{"compound": "monoclinic Al2GeSi3W3(130) surface", "space_group": "C2, monoclinic", "method": "r2SCAN", "surface energy [J/m2]": 2.27}
{"compound": "monoclinic La2N3Ta", "space_group": "C2/c, monoclinic", "method": "r2SCAN", "surface energy of the lowest termination of the easiest face at the N-rich limit [J/m²]": 0.75, "work function of the lowest termination of the easiest face at the N-rich limit [eV]": 2.37}